Simulation summary

Experimentally, MgO (phase not stated) has a band gap of 7.8 eV (bulk value, approximate). According to DD-RSH-CAM, magnesium oxide (P63/mmc) has a theoretical band gap of 8.24 eV. According to DFT (r2SCAN), Sn6As4OS (Cm) has a net magnetic moment of 0.00 μB per atom. According to DFT (r2SCAN), NaMgZnBeScSe5 (Pm) has a bulk modulus of 53 GPa. According to DFT (r2SCAN), CsTa26S4 (P4/mmm) has a mean surface energy of the equilibrium shape of 0.61 J/m², a share of the equilibrium shape on its main form of face of 80 %, a flatness of the equilibrium shape of 7.26, an elongation of the equilibrium shape of 1, a sphericity of the equilibrium shape of 0.52 and a formation energy of a 5 nm particle of -0.130 eV per atom.